DFT results

TiCo4Al5 (P4/mmm) | r2SCAN | electric field gradient (EFG) V_zz at titanium nuclei: 2.53 ×10²¹ V/m² | EFG asymmetry parameter η at the Ti site: 0.24 | abs(C_Q) for Ti: 15.1 MHz | position of the highest-frequency peak in the titanium NQR spectrum: 3.21 MHz
Sc4ZrAl2 (R-3m) | r2SCAN | computed E_g: 0.00 eV
BiIrS (#198) | r2SCAN + SOC | valence-band spin splitting: 370 meV | conduction-band spin splitting Δ_c: 33 meV
CoRh6Ga (C2/m) | r2SCAN | average Bader charge of Co: 0.47 e | average Bader charge of Rh: -0.19 e | average Bader charge of Ga: 0.65 e
Mg2Ni2Sn (#15) | r2SCAN | volume-normalized absorption cross section of a small nanosphere in water (400–700 nm): 16 μm²/μm³ | volume-normalized absorption cross section of a small nanosphere in water (700–1350 nm): 4.8 μm²/μm³
V6FeSi (#200) | r2SCAN + SOC | local orbital moment on Fe for spin quantisation along the a axis: 0.021 Bohr magnetons
Ag6UF12 (R-3) | r2SCAN | PDOS(E_F) of silver 4d orbitals per eV per atom of Ag: 0.78 | PDOS(E_F) of uranium 6d orbitals per eV per atom of U: 0.010 | PDOS(E_F) of uranium 5f orbitals per eV per atom of U: 0.042 | PDOS(E_F) of fluorine 2p orbitals per eV per atom of F: 0.15
Nb2PtSe2S4 (C2/m) | r2SCAN+rVV10 | volume per atom: 20.3 Å3/atom
NaPb2InCl8 (#10) | r2SCAN+rVV10 | volume per atom: 28.3 Å3/atom
Rb2ScInBr6 (R-3) | r2SCAN+rVV10 | CBM effective mass: 2.00 m_e
Ti3Rh4Au (#166) | r2SCAN | volume-normalized absorption cross section of a small nanosphere in water (400–700 nm): 7.6 μm²/μm³ | volume-normalized absorption cross section of a small nanosphere in water (700–1350 nm): 4.1 μm²/μm³
VCrB2 (#38) | r2SCAN | (ρλ)_max (worst transport axis): 11.0 ×10⁻¹⁶ Ω m²
Zr3NiIr2InGa2 (#38) | r2SCAN | C44: 78.1 GPa | C55: 93.0 GPa | C66: 100 GPa
CaScPt2Ga (#119) | r2SCAN | average Bader charge of Ca: 1.45 e | average Bader charge of Sc: 1.59 e | average Bader charge of Pt: -1.61 e | average Bader charge of Ga: 0.18 e
K4PdAs2S8 (P-1) | r2SCAN+rVV10 | volume per atom: 26.2 Å3/atom
FeNiAl2 (P4/mmm) | r2SCAN | magnetic moment per atom: 0.00 μB/atom